Simulation summary

Q: What does r2SCAN+rVV10 give for one CH4 molecule in amorphous SiO2 (densified) (saddle point at a single cell's diffusion bottleneck, in an Si7O7 ring, centered 1.84 Å from the closest atom of the guest-free glass, closest contact d(H–O) = 1.99 Å) (remark: the glass is a bond-switching model)?
A: The 13th highest guest harmonic frequency in the frozen-host approximation is 450 cm-1 and the 14th highest guest harmonic frequency in the frozen-host approximation is 400 cm-1.